Simulation summary

[r2SCAN] Ba2Pd6AlAs (space group R-3m): rigidity modulus = 21.8 GPa, tensile modulus = 60.3 GPa, Poisson's ratio (μ) = 0.38, mass density = 7.68 g cm⁻³, bulk modulus −V(∂P/∂V) = 85.6 GPa, elastic anisotropy index Aᵁ = 1.4
[r2SCAN] tetragonal AlFeV (space group I4mm, No. 107): rigidity modulus = 90.4 GPa, tensile modulus = 219 GPa, Poisson's ratio (μ) = 0.21, mass density = 5.77 g cm⁻³, bulk modulus −V(∂P/∂V) = 125 GPa, elastic anisotropy index Aᵁ = 0.88
[r²SCAN+rVV10] BaLa2Te4 (space group Cmcm): rigidity modulus = 16.1 GPa, tensile modulus = 42.5 GPa, Poisson's ratio (μ) = 0.32, mass density = 5.58 g cm⁻³, bulk modulus −V(∂P/∂V) = 39.0 GPa, elastic anisotropy index Aᵁ = 0.59
[r2SCAN] tetragonal Pt₂PdTi (space group P4/mmm, No. 123): rigidity modulus = 115 GPa, tensile modulus = 296 GPa, Poisson's ratio (μ) = 0.29, mass density = 15.1 g cm⁻³, bulk modulus −V(∂P/∂V) = 239 GPa, elastic anisotropy index Aᵁ = 0.32
[r²SCAN+rVV10] Rb2PbO2 (space group P-1): rigidity modulus = 11.8 GPa, tensile modulus = 30.4 GPa, Poisson's ratio (μ) = 0.29, mass density = 5.59 g cm⁻³, bulk modulus −V(∂P/∂V) = 23.4 GPa, elastic anisotropy index Aᵁ = 0.69
[r²SCAN+rVV10] orthorhombic vanadium(V) oxide (space group Pnma, No. 62): rigidity modulus = 11.0 GPa, tensile modulus = 28.9 GPa, Poisson's ratio (μ) = 0.31, mass density = 3.00 g cm⁻³, bulk modulus −V(∂P/∂V) = 21.7 GPa, elastic anisotropy index Aᵁ = 1.4 [lab value: V2O5 (Pmmn): density 3.4 g/cm³ (given as relative density), bulk modulus 50 GPa]
[r2SCAN] orthorhombic Sn₂Pt₂NbSc (space group Pmn2₁, No. 31): rigidity modulus = 66.0 GPa, tensile modulus = 172 GPa, Poisson's ratio (μ) = 0.30, mass density = 10.2 g cm⁻³, bulk modulus −V(∂P/∂V) = 144 GPa, elastic anisotropy index Aᵁ = 0.11
[r2SCAN] monoclinic Cu₂K₂GeS₄ (space group P2/c, No. 13): rigidity modulus = 17.8 GPa, tensile modulus = 46.0 GPa, Poisson's ratio (μ) = 0.29, mass density = 3.49 g cm⁻³, bulk modulus −V(∂P/∂V) = 37.1 GPa, elastic anisotropy index Aᵁ = 0.88
[r²SCAN+rVV10] rhombohedral CuBa₂Si (space group R3m, No. 160): rigidity modulus = 6.2 GPa, tensile modulus = 16.0 GPa, Poisson's ratio (μ) = 0.30, mass density = 4.21 g cm⁻³, bulk modulus −V(∂P/∂V) = 13.0 GPa, elastic anisotropy index Aᵁ = 18
[r2SCAN] inverse spinel nickel indium sulfide (space group Imma, No. 74): rigidity modulus = 33.0 GPa, tensile modulus = 87.2 GPa, Poisson's ratio (μ) = 0.32, mass density = 4.72 g cm⁻³, bulk modulus −V(∂P/∂V) = 81.6 GPa, elastic anisotropy index Aᵁ = 1.1 [lab value: NiIn2S4 (inverse spinel, Fd-3m): density 4.8 g/cm³]
[r2SCAN] monoclinic Zn₂Y₃Ge₄ (space group C2/m, No. 12): rigidity modulus = 45.1 GPa, tensile modulus = 114 GPa, Poisson's ratio (μ) = 0.27, mass density = 6.27 g cm⁻³, bulk modulus −V(∂P/∂V) = 81.1 GPa, elastic anisotropy index Aᵁ = 0.52
[r2SCAN] tetragonal CuRu₄Ti₅ (space group P4/mmm, No. 123): rigidity modulus = 96.5 GPa, tensile modulus = 250 GPa, Poisson's ratio (μ) = 0.30, mass density = 8.16 g cm⁻³, bulk modulus −V(∂P/∂V) = 205 GPa, elastic anisotropy index Aᵁ = 0.15
[r2SCAN] monoclinic Sn₈O₁₃P₂ (space group C2/m, No. 12): rigidity modulus = 23.3 GPa, tensile modulus = 55.1 GPa, Poisson's ratio (μ) = 0.18, mass density = 5.39 g cm⁻³, bulk modulus −V(∂P/∂V) = 26.7 GPa, elastic anisotropy index Aᵁ = 0.96
[r2SCAN] tetragonal GaAgPtPd (space group P4mm, No. 99): rigidity modulus = 51.5 GPa, tensile modulus = 140 GPa, Poisson's ratio (μ) = 0.35, mass density = 13 g cm⁻³, bulk modulus −V(∂P/∂V) = 160 GPa, elastic anisotropy index Aᵁ = 0.32
[r2SCAN] tetragonal GaRu₂Ge (space group P4/mmm, No. 123): rigidity modulus = 79.6 GPa, tensile modulus = 214 GPa, Poisson's ratio (μ) = 0.34, mass density = 10.6 g cm⁻³, bulk modulus −V(∂P/∂V) = 227 GPa, elastic anisotropy index Aᵁ = 0.73
[r²SCAN+rVV10] orthorhombic neodymium diantimonide (space group Cmce, No. 64): rigidity modulus = 33.3 GPa, tensile modulus = 85.0 GPa, Poisson's ratio (μ) = 0.28, mass density = 7.34 g cm⁻³, bulk modulus −V(∂P/∂V) = 61.7 GPa, elastic anisotropy index Aᵁ = 0.76
[r2SCAN] orthorhombic AlV (space group Cmmm, No. 65): rigidity modulus = 82.1 GPa, tensile modulus = 198 GPa, Poisson's ratio (μ) = 0.21, mass density = 4.45 g cm⁻³, bulk modulus −V(∂P/∂V) = 110 GPa, elastic anisotropy index Aᵁ = 1.6
[r2SCAN] tetragonal InPt₂Zr₂Sb (space group I-42d, No. 122): rigidity modulus = 65.5 GPa, tensile modulus = 170 GPa, Poisson's ratio (μ) = 0.30, mass density = 10.3 g cm⁻³, bulk modulus −V(∂P/∂V) = 142 GPa, elastic anisotropy index Aᵁ = 0.07
[r2SCAN] orthorhombic Ba₃Li₄As₄ (space group Immm, No. 71): rigidity modulus = 27.1 GPa, tensile modulus = 66.0 GPa, Poisson's ratio (μ) = 0.22, mass density = 4.58 g cm⁻³, bulk modulus −V(∂P/∂V) = 38.5 GPa, elastic anisotropy index Aᵁ = 0.47
[r2SCAN] monoclinic sodium permanganate (space group P2₁/c, No. 14): rigidity modulus = 11.4 GPa, tensile modulus = 29.3 GPa, Poisson's ratio (μ) = 0.29, mass density = 2.81 g cm⁻³, bulk modulus −V(∂P/∂V) = 21.8 GPa, elastic anisotropy index Aᵁ = 1.6
[r2SCAN] orthorhombic V₂TaGe₆ (space group C222, No. 21): rigidity modulus = 113 GPa, tensile modulus = 271 GPa, Poisson's ratio (μ) = 0.20, mass density = 8.82 g cm⁻³, bulk modulus −V(∂P/∂V) = 149 GPa, elastic anisotropy index Aᵁ = 0.04
[r2SCAN] orthorhombic RbTeF₅ (space group Pnma, No. 62): rigidity modulus = 8.7 GPa, tensile modulus = 22.1 GPa, Poisson's ratio (μ) = 0.28, mass density = 4.12 g cm⁻³, bulk modulus −V(∂P/∂V) = 16.2 GPa, elastic anisotropy index Aᵁ = 0.42
[r2SCAN] hexagonal GaCrMoC (space group P-6m2, No. 187): rigidity modulus = 105 GPa, tensile modulus = 263 GPa, Poisson's ratio (μ) = 0.26, mass density = 7.62 g cm⁻³, bulk modulus −V(∂P/∂V) = 180 GPa, elastic anisotropy index Aᵁ = 0.03
[r2SCAN] Nb2Ni3Se8 (space group Pbam): rigidity modulus = 24.7 GPa, tensile modulus = 58.7 GPa, Poisson's ratio (μ) = 0.19, mass density = 5.88 g cm⁻³, bulk modulus −V(∂P/∂V) = 27.0 GPa, elastic anisotropy index Aᵁ = 1.5
[r2SCAN] rhombohedral Sn₃MgCu₂S₈ (space group R-3m, No. 166): rigidity modulus = 37.2 GPa, tensile modulus = 95.3 GPa, Poisson's ratio (μ) = 0.28, mass density = 4.46 g cm⁻³, bulk modulus −V(∂P/∂V) = 70.8 GPa, elastic anisotropy index Aᵁ = 0.70 [lab value: Sn3MgCu2S8 (cubic, Fd-3m): density 4.49 g/cm³ (powder, calculated from lattice parameters, X-ray)]
[r2SCAN] tetragonal Mn₂Sc₂Ge₂C (space group I4/mmm, No. 139): rigidity modulus = 67.2 GPa, tensile modulus = 164 GPa, Poisson's ratio (μ) = 0.22, mass density = 5.40 g cm⁻³, bulk modulus −V(∂P/∂V) = 97.2 GPa, elastic anisotropy index Aᵁ = 0.50
[r2SCAN] BaAu2GeS4 (space group C2221): rigidity modulus = 13.7 GPa, tensile modulus = 36.3 GPa, Poisson's ratio (μ) = 0.32, mass density = 6.09 g cm⁻³, bulk modulus −V(∂P/∂V) = 31.3 GPa, elastic anisotropy index Aᵁ = 0.98
[r2SCAN] monoclinic In₂Sr₃Ba₂ (space group C2/m, No. 12): rigidity modulus = 7.2 GPa, tensile modulus = 18.7 GPa, Poisson's ratio (μ) = 0.30, mass density = 4.07 g cm⁻³, bulk modulus −V(∂P/∂V) = 13.2 GPa, elastic anisotropy index Aᵁ = 6.1
[r2SCAN] hexagonal In₃RhCa₂ (space group P6₃/mmc, No. 194): rigidity modulus = 37.8 GPa, tensile modulus = 95.2 GPa, Poisson's ratio (μ) = 0.26, mass density = 6.27 g cm⁻³, bulk modulus −V(∂P/∂V) = 65.2 GPa, elastic anisotropy index Aᵁ = 0.16
[r2SCAN] CsCl-type ZnSc: rigidity modulus = 50.5 GPa, tensile modulus = 126 GPa, Poisson's ratio (μ) = 0.25, mass density = 4.96 g cm⁻³, bulk modulus −V(∂P/∂V) = 82.6 GPa, elastic anisotropy index Aᵁ = 1.3
[r2SCAN] monoclinic Ni₂Sr₂Ge₂N (space group C2/m, No. 12): rigidity modulus = 27.2 GPa, tensile modulus = 71.1 GPa, Poisson's ratio (μ) = 0.31, mass density = 5.58 g cm⁻³, bulk modulus −V(∂P/∂V) = 57.9 GPa, elastic anisotropy index Aᵁ = 1.1
[r2SCAN] monoclinic palladium(III) oxide (space group C2/m, No. 12): rigidity modulus = 62.2 GPa, tensile modulus = 167 GPa, Poisson's ratio (μ) = 0.35, mass density = 7.64 g cm⁻³, bulk modulus −V(∂P/∂V) = 178 GPa, elastic anisotropy index Aᵁ = 0.79